## a-Al₂O₃ with an OH site density of 7.2 sites/nm², reaction SiPh(OMe)3 → SiPh(OMe)2* + OMe* (with one of the surface's OH pulled off it and onto the Si, so that the unit has no bond to the surface; SiPh(OMe)3 = trimethoxy(phenyl)silane), cell footprint 2.22 nm², gas pressure set to 10 Pa
transition-state theory on HSE06-D3(BJ)//r²SCAN+rVV10 results
remark: r2SCAN+rVV10 missed its lab check on sticking probabilities; a higher saddle may lie on the way; one patch of a glass that a learned potential made; the slab has a lower form; with estimated vibrations
log10 of the rate constant from the adsorbed state in s⁻¹ at 250 °C: 1.4

## amorphous Si₃N₄ film surface with NH₂ and NH site densities of 4.3 and 4.3 nm⁻², respectively, reaction N-H* + MoCl5 → N-MoCl4* + HCl at a full inhibitor layer of butyltrihydroxysilane (bound by Si(nBu)(OH)3 + NH2* → SiC4H11O3* + NH3; 3.4 per nm²), cell footprint 1.16 nm², gas pressure set to 10 Pa
transition-state theory on HSE06-D3(BJ)//r²SCAN+rVV10 results
remark: not checked against measurements; a higher saddle may lie on the way; from a constrained structure, not a true saddle; its edge-sharing tetrahedra may be unusually reactive; its electronic state is in doubt; one patch of a glass that a learned potential made; the slab has a lower form; with estimated vibrations
log10 of the rate constant from the adsorbed state in s⁻¹ at 400 °C: -9.8

## a-HfO₂ with an OH site density of 6.7 sites/nm², reaction HfCl4 → HfCl3* + Cl* at a full inhibitor layer of dichlorodimethylsilane (bound by SiMe2Cl2 + H* → SiC2H6Cl* + HCl; 3.3 per nm²), less one molecule per cell,, cell footprint 1.19 nm², gas pressure set to 10 Pa
transition-state theory on optB88-vdW//r²SCAN+rVV10 results
remark: not checked against measurements; an unconfirmed saddle; one patch of a glass that a learned potential made; with estimated vibrations
log10 of the rate constant from the adsorbed state in s⁻¹ at 250 °C: -0.2

## a-SiO₂ surface covered with fluorine at 4.1 atoms/nm², reaction MoOCl4 → MoOCl3* + Cl*, cell footprint 1.45 nm², gas pressure set to 10 Pa
transition-state theory on HSE06-D3(BJ)//r²SCAN+rVV10 results
remark: r2SCAN+rVV10 missed its lab check on sticking probabilities; one patch of a glass that a learned potential made; the slab has a lower form; with estimated vibrations
log10 of the rate constant from the adsorbed state in s⁻¹ at 250 °C: -15.3

## a-Ta₂O₅ with an OH site density of 4.7 sites/nm², reaction Mo(MeCp)(CO)2(NO) → Mo(MeCp)(CO)(NO)* + CO (Mo(MeCp)(CO)2(NO) = dicarbonyl(methylcyclopentadienyl)(nitrosyl)molybdenum), cell footprint 1.27 nm², gas pressure set to 10 Pa
transition-state theory on optB88-vdW//r²SCAN+rVV10 results
remark: r2SCAN+rVV10 missed its lab check on sticking probabilities; one patch of a glass that a learned potential made; other bonds change too; the slab has a lower form; with estimated vibrations
log10 of the rate constant from the adsorbed state in s⁻¹ at 250 °C: -1.4

## bare TiN(100), reaction TiBr4 → TiBr3* + Br* at a full inhibitor layer of aniline (bound by aniline → C6H6N* + ½ H2; 4.5 per nm²), less one molecule per cell,, 1.78 nm² cell, gas at 10 Pa
transition-state theory on optB88-vdW//r²SCAN+rVV10 results
remark: not checked against measurements; from a constrained structure, not a true saddle; the top may be a constrained point on the way into the layer; with estimated vibrations
log10 of the rate constant from the adsorbed state in s⁻¹ at 400 °C: 8.8

## hydroxylated ZrO₂(1̄11) in the monoclinic phase, with 4.5 bridging OH/nm², reaction O-[C3H9Si]* + MoO2Cl2 → O-MoO2Cl* + [C3H9Si]Cl at a full inhibitor layer of (dimethylamino)trimethylsilane (bound by SiMe3(NMe2) + H* → SiC3H9* + C2H7N; 3.0 per nm²), cell footprint 1.33 nm², gas pressure set to 10 Pa
transition-state theory on rev-vdW-DF2//r²SCAN+rVV10 results
remark: not checked against measurements; from a constrained structure, not a true saddle; the top may be a constrained point on the way into the layer; with estimated vibrations
log10 of the rate constant from the adsorbed state in s⁻¹ at 400 °C: 2.4
log10 of the reactive uptake coefficient at 400 °C: -13.3

## Cl-capped silicon (100)-(2×1) surface, one Cl on each atom of the dimers, reaction RuCp2 → Ru(C5H5)* + C5H5* (opening one of the surface's Si-Si bonds; RuCp2 = bis(cyclopentadienyl)ruthenium), cell footprint 1.18 nm², gas pressure set to 10 Pa
transition-state theory on rev-vdW-DF2//r²SCAN+rVV10 results
remark: this method missed its lab check on sticking probabilities; with estimated vibrations
log10 of the rate constant from the adsorbed state in s⁻¹ at 250 °C: -22.5

## amorphous WO₃ slab with a surface OH density of 4.1 per nm², modeling the native oxide on tungsten, reaction O-H* + Ru(EtCp)(NC4H4) → O-Ru(NC4H4)* + EtCpH (Ru(EtCp)(NC4H4) = (ethylcyclopentadienyl)(pyrrolyl)ruthenium), cell footprint 1.46 nm², gas pressure set to 10 Pa
transition-state theory on optB88-vdW//r²SCAN+rVV10 results
remark: r2SCAN+rVV10 missed its lab check on sticking probabilities; a lower path may exist; one patch of a glass that a learned potential made
log10 of the rate constant from the adsorbed state in s⁻¹ at 250 °C: -0.3

## bare copper(111), reaction Ru(tmm)(CO)3 → Ru(CO)3* + tmm* (Ru(tmm)(CO)3 = tricarbonyl(trimethylenemethane)ruthenium) at a full inhibitor layer of p-toluidine (bound by toluidine → C7H8N* + ½ H2; 4.0 per nm²), cell footprint 1.48 nm², gas pressure set to 10 Pa
transition-state theory on optB88-vdW//r²SCAN+rVV10 results
remark: not checked against measurements; a surface atom is drawn up, over an unknown barrier; from a constrained structure, not a true saddle; its electronic state is in doubt; with estimated vibrations
log10 of the rate constant from the adsorbed state in s⁻¹ at 250 °C: -21.3

## bare rhodium(111), reaction HfCl4 → HfCl3* + Cl* at a full inhibitor layer of (dimethylamino)trimethylsilane (bound by SiMe3(NMe2) → SiC5H14N* + ½ H2; 2.0 per nm²), cell footprint 0.99 nm², gas pressure set to 10 Pa
transition-state theory on optB88-vdW//r²SCAN+rVV10 results
remark: not checked against measurements; from a constrained structure, not a true saddle; its electronic state is in doubt; r2SCAN+rVV10's magnetism here may be an artefact; the inhibitors move aside, over an unknown barrier; the rate leaves out the wait in a deeper state, so may be far too fast; the top may be a constrained point on the way into the layer; with estimated vibrations
log10 of the rate constant from the adsorbed state in s⁻¹ at 250 °C: 4.9

## bare tungsten(110), reaction Mo(C6H6)2 → Mo(C6H6)* + C6H6* at a full inhibitor layer of butanethiol (bound by BuSH → C4H9S* + ½ H2; 6.1 per nm²), less one molecule per cell,, cell footprint 1.48 nm², gas pressure set to 10 Pa
transition-state theory on rev-vdW-DF2//r²SCAN+rVV10 results
remark: not checked against measurements; from a constrained structure, not a true saddle; the inhibitors move aside, over an unknown barrier; the reference layer relaxed to a lower form; the top may be a constrained point on the way into the layer; with estimated vibrations
log10 of the rate constant from the adsorbed state in s⁻¹ at 250 °C: -37.9

## Cu₂O(100) surface bearing 5.6 bridging OH groups per nm², representing the native oxide of copper, reaction O-H* + HfCl4 → O-HfCl3* + HCl at a full inhibitor layer of acetylacetone (enol) (bound by Hacac + OH* → C5H7O2* + H2O; 2.8 per nm²), less one molecule per cell,, cell footprint 1.43 nm², gas pressure set to 10 Pa
transition-state theory on rev-vdW-DF2//r²SCAN+rVV10 results
remark: not checked against measurements; the inhibitors move aside, over an unknown barrier; with estimated vibrations
log10 of the rate constant from the adsorbed state in s⁻¹ at 250 °C: 2.8
log10(k_rev/s⁻¹) at 250 °C: 11.3
log10 of the reactive uptake coefficient at 250 °C: -0.1

## bare Ru(0001), reaction HfCp2Me2 → Hf(C5H5)Me2* + C5H5* (HfCp2Me2 = bis(cyclopentadienyl)dimethylhafnium) at a full inhibitor layer of acetic acid (bound by AcOH → C2H3O2* + ½ H2; 7.6 per nm²), 1.57 nm² cell, gas at 10 Pa
transition-state theory on rev-vdW-DF2//r²SCAN+rVV10 results
remark: not checked against measurements; a structure isn't fully relaxed; a surface atom is drawn up, over an unknown barrier; from a constrained structure, not a true saddle; the inhibitors move aside, over an unknown barrier; the top may be a constrained point on the way into the layer; with estimated vibrations
log10 of the rate constant from the adsorbed state in s⁻¹ at 250 °C: -52.0

## Si₀.₅Ge₀.₅(100)-(2×1) slab with one H adsorbed on each atom of the surface dimers, reaction Si-H* + MoF6 → Si-MoF5* + HF, cell footprint 1.22 nm², gas pressure set to 10 Pa
transition-state theory on HSE06-D3(BJ)//r²SCAN+rVV10 results
remark: r2SCAN+rVV10 missed its lab check on sticking probabilities; a higher saddle may lie on the way; a structure isn't fully relaxed; an electron probably moves on adsorption; its electronic state is in doubt; one random arrangement of the alloy; with estimated vibrations
log10 of the rate constant from the adsorbed state in s⁻¹ at 250 °C: 5.8

## Mo(110) with a (2×1) array of threefold-coordinated O adatoms at a coverage of 0.5 ML, reaction Ru(EtCp)2 → C14H17Ru* + H* (by C-H scission, on the surface's metal atoms; Ru(EtCp)2 = bis(ethylcyclopentadienyl)ruthenium) at a full inhibitor layer of butanethiol (bound by BuSH → C4H9S* + ½ H2; 5.0 per nm²), cell footprint 1.82 nm², gas pressure set to 10 Pa
transition-state theory on optB88-vdW//r²SCAN+rVV10 results
remark: not checked against measurements; a structure isn't fully relaxed; from a constrained structure, not a true saddle; with estimated vibrations
log10 of the rate constant from the adsorbed state in s⁻¹ at 250 °C: -25.4